DFT results

- CaAg2O4 (I4_1/a), Pd-on-Ag substitution (Pd_Ag), 1-in-8 replacement: SCAN+rVV10 (remark: doubtful: it includes the strain energy of another functional's geometry) substitution energy -0.54 eV
- Sc2Ga3AlN6 (C2/m), C-on-N substitution (C_N) (next to 2 Al, 1 Ga and 3 Sc), 1-in-18 replacement: N12 (remark: doubtful: it includes the strain energy of another functional's geometry) substitution energy 3.65 eV
- Ca2Mg3Ga (R-3m), Zn-on-Ga substitution (Zn_Ga), 1-in-4 replacement: PET-MAD-S 1.6 (machine-learned potential) substitution energy 0.34 eV
- SrFe2In3 (Cmcm), Cu-on-Fe substitution (Cu_Fe), 1-in-8 replacement: HSE (remark: not the ground state) substitution energy -0.43 eV
- Ru2NiAg (Cmmm), Cu substituting for Ag, 1 in 9: r2SCAN+rVV10 substitution energy -1.03 eV
- rock-salt PbTe, Sn-on-Te substitution (Sn_Te), 1-in-16 replacement: optB88-vdW (remark: doubtful: it includes the strain energy of another functional's geometry) substitution energy 1.93 eV
- Ru3Sn7 (Im-3m), Pd-on-Ru substitution (Pd_Ru), 1-in-12 replacement: MS1 (remark: doubtful: it includes the strain energy of another functional's geometry) substitution energy -0.96 eV
- HfMoGe (P31m), W-on-Hf substitution (W_Hf), 1-in-9 replacement: OFR2 (remark: doubtful: it includes the strain energy of another functional's geometry) substitution energy 1.64 eV
- tetragonal SrCuO2, Fe-on-Cu substitution (Fe_Cu), 1-in-8 replacement: HSE (remark: doubtful: it includes the strain energy of another functional's geometry) substitution energy -4.90 eV
- Sr3Pt4Ge2 (C2/m), Ba substituting for Sr (12-fold site), 1 in 9: r²SCAN substitution energy 0.10 eV
- Cd2Zn3SSe4 (C2), Li substituting for Zn (next to 1 S and 3 Se), 1 in 9: PET-OMAD-S (machine-learned potential) substitution energy -0.18 eV
- HfZrMoRh (P4mm), Pd-on-Rh substitution (Pd_Rh), 1-in-8 replacement: r2SCAN+D3(BJ)-ATM+SOC (remark: doubtful: it includes the strain energy of another functional's geometry) substitution energy 0.30 eV
- Mo3Zn (Pm-3n), Cd substituting for Zn, 1 in 8: optB88-vdW (remark: doubtful: it includes the strain energy of another functional's geometry) substitution energy 1.29 eV
- Ta3Al2C (P4132), Pb substituting for Al, 1 in 8: HSE (remark: doubtful: it includes the strain energy of another functional's geometry) substitution energy 2.60 eV
- TlCoB2O6 (R-3), Mn substituting for Co, 1 in 4: r2SCAN+rVV10 (remark: doubtful: the cells may be in different spin or electronic states, so their differences needn't come from the stated change) substitution energy -1.30 eV
- Mg2YPt9 (P4/mmm), Sn-on-Mg substitution (Sn_Mg), 1-in-4 replacement: GGA-PBEsol substitution energy 0.44 eV